r²SCAN with HSE06 band edges run on CaAl2SiO6 (Cc) finished: p type limit above valence band = 2.24 eV, n type limit below conduction band = 2.21 eV
r²SCAN run on α-Al2O3, complex formed by Zr incorporated on the Al sublattice and C incorporated on the O sublattice (ZrAl–CO) (remark: C_O–Zr_Al(+5) may not be converged; the host may rearrange around C_O–Zr_Al(+5); C_O(+4) may not be converged) finished: binding energy (positive if they attract) (C_O(+4) + Zr_Al(+1) → C_O–Zr_Al(+5)) = -1.35 eV